DFT results

At the r2SCAN+rVV10 level, P63/mmc LiNbO2(0001) on P-3m1 ZrSe2(0001) shows an ideal work of separation (W_sep) of 0.851 J m⁻², a minimum interfacial distance of 2.46 Å and an interface dipole potential step ΔV of -3.81 eV.